| formula | symmetry | system | theory | remark | result |
|---|---|---|---|---|---|
| amorphous oxide with a metal composition of In:Ga:Zn = 5:1:6 | - | metal atom (of those within 4 Å) whose 1s level changes most at an O vacancy (charge +2) | HSE06 ΔSCF on r2SCAN geometries | not checked against measurements; a learned potential made the glass; without the cell's charged background, about 0.2 eV higher per unit of positive charge; some sites aren't minima in HSE06; some sites include a lasting rearrangement of the glass | In 3d BE shift vs. the defect-free film's In mean (average of 14 In sites) 0.39 eV; In 3d binding energy minus its mean value in the defect-free film (minimum over 14 In sites) 0.07 eV; XPS binding-energy shift of In 3d from the indium average in the defect-free film (highest value among 14 sites where the probed atom is In) 0.78 eV; avg. ΔBE(In 3d) (7 sites bonded to 4 O, vs. mean In BE of the defect-free film) 0.52 eV; avg. ΔBE(In 3d) (6 sites bonded to 5 O, vs. mean In BE of the defect-free film) 0.28 eV |
| amorphous In-Ga-Zn oxide (In:Ga:Zn = 2:1:3) | - | In atom (with a share of the trapped electrons; neighbours O at 2.07 and 2.07 Å; nearest metal Zn at 2.67 Å; 3.11 Å from the defect) at interstitial H (charge -1; as a hydroxyl; nearest metals Ga at 2.3 Å, In at 2.7 Å, Zn at 2.7 Å, In at 2.9 Å and In at 3.0 Å) | r2SCAN ΔSCF | not checked against measurements; a learned potential made the glass; the structure isn't a minimum in HSE06; it may ionize in a larger cell; metals trap two of the electrons, and in HSE06 such forms are almost never as stable as charge +1; without the cell's charged background, about 0.2 eV higher per unit of positive charge | XPS chemical shift ΔE_b of the In 3d level relative to its mean in the defect-free film -0.60 eV |
| amorphous ternary oxide containing indium and zinc in a mole ratio of 2 to 1 | - | In atom (neighbours O at 2.06, 2.09, 2.11, 2.20, 2.35 and 2.35 Å; nearest metal In at 2.99 Å; 2.77 Å from the defect) at interstitial H (charge +1; as a hydroxyl; nearest metals Zn at 2.4 Å, In at 2.8 Å, In at 2.8 Å, In at 2.9 Å and In at 3.2 Å) | HSE06 ΔSCF on r2SCAN geometries | not checked against measurements; a learned potential made the glass; without the cell's charged background, about 0.2 eV higher per unit of positive charge | XPS chemical shift ΔE_b of the In 3d level relative to its mean in the defect-free film 0.14 eV |
| amorphous oxide with a metal composition of In:Ga:Zn = 2:3:1 | - | In atom (neighbours O at 2.14, 2.16, 2.19, 2.24, 2.29 and 2.56 Å; nearest metal Ga at 2.91 Å), non-defective cell, melt-quench realization 5 | HSE06 ΔSCF on r2SCAN geometries | not checked against measurements; a learned potential made the glass | XPS chemical shift ΔE_b of the In 3d level relative to its mean in the defect-free film 0.09 eV |
| amorphous In-Ga-Zn oxide (In:Ga:Zn = 1:3:2) | - | random atom, defect-free | r2SCAN ΔSCF | not checked against measurements; a learned potential made the glass | mean In 3d core-level binding-energy shift over 16 sites (relative to the In mean in the defect-free film) -0.08 eV; In 3d binding energy minus its mean over In atoms in the defect-free film, lowest of 16 sites -0.51 eV; In 3d core-level binding energy shift relative to the In average in the defect-free film (maximum over 16 sites) 0.51 eV; In 3d XPS BE shift variability between sites (1 SD, n = 16) 0.28 eV; avg. ΔBE(In 3d) (9 sites bonded to 5 O, vs. mean In BE of the defect-free film) -0.01 eV; avg. ΔBE(In 3d) (6 sites bonded to 6 O, vs. mean In BE of the defect-free film) -0.21 eV |
| a-InGaZnO4 | - | In atom (neighbours O at 2.08, 2.10, 2.12, 2.18 and 2.23 Å; nearest metal Ga at 2.98 Å; 2.53 Å from the defect) at an O vacancy (charge +2; the missing O was bonded to 1 In, 1 Ga and 2 Zn; nearest metals Zn at 1.9 Å, Ga at 2.0 Å, Zn at 2.4 Å, In at 2.5 Å and Ga at 3.2 Å) | HSE06 ΔSCF on r2SCAN geometries | not checked against measurements; a learned potential made the glass; without the cell's charged background, about 0.2 eV higher per unit of positive charge | XPS chemical shift ΔE_b of the In 3d level relative to its mean in the defect-free film 0.14 eV |
| amorphous ternary oxide containing indium and zinc in a mole ratio of 5 to 1 | - | In atom (with a share of the trapped electrons; neighbours O at 2.19, 2.25, 2.26 and 2.29 Å; nearest metal In at 2.95 Å; 4.56 Å from the defect) at an O vacancy holding one H (charge -1; as H on metal; the missing O was bonded to 3 In; nearest metals In at 1.8 Å, In at 2.1 Å, In at 2.4 Å, In at 3.4 Å and In at 3.6 Å) | LAK ΔSCF on r2SCAN geometries | not checked against measurements; a learned potential made the glass; it may ionize in a larger cell; metals trap two of the electrons, and in HSE06 such forms are almost never as stable as charge +1; without the cell's charged background, about 0.2 eV higher per unit of positive charge | XPS chemical shift ΔE_b of the In 3d level relative to its mean in the defect-free film -0.51 eV |
| amorphous oxide with a metal composition of In:Ga:Zn = 10:1:1 | - | In atom (neighbours O at 2.06, 2.16, 2.19 and 2.25 Å; H at 1.76 Å; nearest metal Zn at 3.12 Å; 1.76 Å from the defect) at interstitial H (charge -1; as H on metal; nearest metals In at 1.8 Å, In at 2.8 Å, Zn at 2.9 Å, Ga at 3.2 Å and In at 3.2 Å) | LAK ΔSCF on r2SCAN geometries | not checked against measurements; a learned potential made the glass; usually not the lowest form at this charge; includes a lasting rearrangement of the glass; without the cell's charged background, about 0.2 eV higher per unit of positive charge | XPS chemical shift ΔE_b of the In 3d level relative to its mean in the defect-free film 0.01 eV |
| amorphous ternary oxide containing indium and gallium in a mole ratio of 2 to 1 | - | In atom (neighbours O at 2.11, 2.15, 2.19, 2.19 and 2.26 Å; H at 1.88 Å; nearest metal Ga at 3.05 Å; 1.88 Å from the defect) at an O vacancy holding one H (charge -1; as H on metal; the missing O was bonded to 4 In; nearest metals In at 2.1 Å, In at 2.2 Å, In at 2.3 Å, In at 2.4 Å and Ga at 2.7 Å) | r2SCAN ΔSCF | not checked against measurements; a learned potential made the glass; it may ionize in a larger cell; metals trap two of the electrons, and in HSE06 such forms are almost never as stable as charge +1; without the cell's charged background, about 0.2 eV higher per unit of positive charge | XPS chemical shift ΔE_b of the In 3d level relative to its mean in the defect-free film -0.31 eV |
| amorphous oxide with a metal composition of In:Ga:Zn = 3:1:1 | - | In atom (neighbours O at 2.02, 2.02, 2.13 and 2.17 Å; nearest metal Zn at 3.23 Å; 2.23 Å from the defect) at an O vacancy (charge +2; the missing O was bonded to 2 In and 2 Zn; nearest metals Zn at 2.1 Å, In at 2.2 Å, In at 2.4 Å, Zn at 3.1 Å and In at 3.8 Å) | LAK ΔSCF on r2SCAN geometries | not checked against measurements; a learned potential made the glass; without the cell's charged background, about 0.2 eV higher per unit of positive charge | XPS chemical shift ΔE_b of the In 3d level relative to its mean in the defect-free film 0.79 eV |
| amorphous oxide with a metal composition of In:Ga:Zn = 3:1:2 | - | In atom (with a share of the trapped electrons; neighbours O at 2.16, 2.21, 2.25 and 2.43 Å; nearest metal Ga at 2.73 Å; 2.66 Å from the defect) at interstitial H (charge -1; as a hydroxyl; nearest metals Ga at 2.6 Å, In at 2.7 Å, In at 2.7 Å, Zn at 2.8 Å and Zn at 2.8 Å) | LAK ΔSCF on r2SCAN geometries | not checked against measurements; a learned potential made the glass; metals trap two of the electrons, and in HSE06 such forms are almost never as stable as charge +1; includes a lasting rearrangement of the glass; without the cell's charged background, about 0.2 eV higher per unit of positive charge | XPS chemical shift ΔE_b of the In 3d level relative to its mean in the defect-free film 0.00 eV |
| wurtzite GaN | P63mc | In on Ga's site next to interstitial Ga, charge +1, atom: In with 4 N at 2.10 to 2.16 Å, part of the defect | HSE06 ΔSCF on r2SCAN geometries | such values missed their lab check, which had only other elements | In 3d BE shift referenced to the indium-on-gallium defect with charge 0 0.59 eV |
| amorphous oxide with a metal composition of In:Ga:Zn = 1:1:4 | - | In atom (with a share of the trapped electrons; neighbours O at 2.07, 2.12, 2.30 and 2.40 Å; nearest metal In at 2.75 Å; 2.91 Å from the defect) at interstitial H (charge -1; as a hydroxyl; nearest metals Zn at 2.5 Å, In at 2.6 Å, Zn at 2.9 Å, In at 2.9 Å and Zn at 3.4 Å) | r2SCAN ΔSCF | not checked against measurements; a learned potential made the glass; metals trap two of the electrons, and in HSE06 such forms are almost never as stable as charge +1; includes a lasting rearrangement of the glass; without the cell's charged background, about 0.2 eV higher per unit of positive charge | XPS chemical shift ΔE_b of the In 3d level relative to its mean in the defect-free film -0.20 eV |
| zinc-blende InP | F-43m | Os on In's site, charge +1, atom: In with 4 P at 2.55 to 2.64 Å, 4.1 Å from the defect | HSE06 ΔSCF on r2SCAN geometries | such values missed their lab check, which had only other elements; one k-point can split like atoms by about 0.3 eV | binding-energy shift of the In 3d photoemission peak from its position in the defect-free material 0.19 eV |
| amorphous ternary oxide containing indium and gallium in a mole ratio of 1 to 5 | - | In atom (with a share of the trapped electrons; neighbours O at 2.10, 2.16 and 2.24 Å; nearest metal Ga at 2.64 Å; 1.35 Å from the defect) at an O vacancy (charge 0; the missing O was bonded to 1 In and 2 Ga; nearest metals In at 1.4 Å, Ga at 1.5 Å, Ga at 2.5 Å, In at 3.4 Å and Ga at 3.6 Å) | HSE06 ΔSCF on r2SCAN geometries | not checked against measurements; a learned potential made the glass | XPS chemical shift ΔE_b of the In 3d level relative to its mean in the defect-free film 0.01 eV |
| amorphous SiO2 on amorphous InGaZnO4 | - | In atom (bonded to 5 O at 2.06 to 2.31 Å; 2.4 Å from the defect's centre; 4.5 Å into the amorphous InGaZnO4 from the interface) at C on O's site with added H (charge +7; 4.5 Å into the amorphous InGaZnO4 from the interface) in a stack | PBEsol ΔSCF on HSE06 geometries | atoms' shifts narrowly missed their lab check; one small model of the interface; includes a wider rearrangement of the stack; an unsure alignment; atoms move off their sites | ΔE_B(In 3d) relative to the same atom in the defect-free system 0.92 eV; contribution of initial-state effects to the indium 3d XPS shift compared with the same atom without the defect 1.12 eV; final-state contribution to the In 3d core-level shift relative to the same atom without the defect -0.20 eV |